Computed values

formula & space group & case & functional & remark & result \\
\hline
ZB gallium monoarsenide & - & Ga$_{As}$–Ga$_{As}$, charge -1, spin 1/2, about C1 symmetry, nucleus: As with 4 Ga at 2.45 to 2.49 Å, 4.14 Å from the atom with the most spin & PBEsol on HSE06 geometries & sensitive to the k-mesh; the sign means little, as η is near 1 & ⁷⁵As nuclear quadrupole coupling constant -18.1 MHz \\
alpha-quartz SiO2 & P3221 & As on Si's site next to Sn on Si's site, charge 0, spin 1/2, about C1 symmetry, nucleus: As with 4 O at 1.74 to 1.83 Å, part of the defect and with the most spin & DD-PBE0 on HSE06 geometries & this charge is never the stable one & ⁷⁵As nuclear quadrupole coupling constant -98.6 MHz; spin density integrated over the atom's Voronoi cell 0.445 electrons \\
tetragonal germanium oxide & - & As$_{Ge}$–As$_{Ge}$, charge +1, spin 1/2, about C2v symmetry, nucleus: As with 6 O at 1.88 to 2.01 Å, part of the defect and with the most spin & DD-PBE0 on HSE06 geometries & this charge is never the stable one & ⁷⁵As nuclear quadrupole coupling constant -31.2 MHz; spin density integrated over the atom's Voronoi cell 0.287 electrons \\